Calculated properties

Compound, Case, Method, Remark, "O 1s core-level binding energy (CLBE, from the surface's pre-adsorption vacuum level, aligned to one measured peak) [eV]", Binding energy offset of the oxygen 1s photoemission peak from the substrate's own peak [eV]
am-Al2O3 with a surface F concentration of 7.2 at./nm², "surface O atom (bonded to 3 Al, and to Ga of the adsorbate; 2.0 Å below the adsorbate-free surface's top heavy atom) beside intact adsorbed GaEt3, surface coverage 0.90 nm⁻²", HSE06 ΔSCF on r2SCAN+rVV10 geometries, "its lab check passed, but had no case like this; one small patch, and a learned potential made the glass; the surface is metastable, as it has a lower form; a bond of the surface opens", 538.51, 0.79
OH-terminated α-cristobalite SiO2(101) bearing 4.9 single Si–OH groups per square nanometer, "O atom (in ClHO2V; bonded to H and V; accepting an H bond from O, donating an H bond to O) of the adsorbed product of the step O-VOCl2* + H2O → O-VOCl(OH)* + HCl (earlier: VOCl3 binds at O-H and loses Cl as HCl), surface coverage 0.61 nm⁻²", PBEsol ΔSCF on r2SCAN+rVV10 geometries, "its lab check passed, but had no case like this; the product may have lower forms", 537.77, -0.17
fluorinated (001) surface of monoclinic HfO2 with a bridging F coverage of 7.6 nm⁻², "O atom (bonded to C, and to Hf of the surface) of intact adsorbed CO2, surface coverage 0.95 nm⁻²", HSE06 ΔSCF on r2SCAN+rVV10 geometries, "its lab check passed, but had no case like this; one of several forms of this termination; the surface is metastable, as it has a lower form", 541.13, 4.65
hydroxylated anatase TiO2(001) surface (4.7 terminal OH/nm²), "surface O atom (bonded to 2 Ti, and to Hf of the adsorbate; 0.9 Å below the adsorbate-free surface's top heavy atom) beside intact adsorbed HfI4, surface coverage 0.78 nm⁻²", PBEsol ΔSCF on r2SCAN+rVV10 geometries, "its lab check passed, but had no case like this; the real surface's full reconstruction is left out", 535.92, 0.23
"hydroxylated wurtzite ZnO(0001), with 5.6 bridging OH per nm²", "surface O atom (bonded to H and 3 Zn; 0.1 Å above the adsorbate-free surface's top heavy atom) beside intact adsorbed iPrOH, coverage 0.92 per nm²", HSE06 ΔSCF on r2SCAN+rVV10 geometries, "the slab has an unscreened polarization field; the slab's own field lowers the top's lines by roughly 0.2 eV against the substrate's; at best metastable, as a reacted form is lower; a bond of the surface opens", 534.35, 1.24
hydroxyl-covered monoclinic ZrO2(-111) with a bridging OH density of 4.5 × 10¹⁴ cm⁻², "surface O atom (bonded to H and Zr, and to Ti of the adsorbate; 0.9 Å above the adsorbate-free surface's top heavy atom) beside intact adsorbed TiCl4, surface coverage 0.75 nm⁻²", PBEsol ΔSCF on r2SCAN+rVV10 geometries, "its lab check passed, but had no case like this; a bond of the surface opens", 536.46, 1.64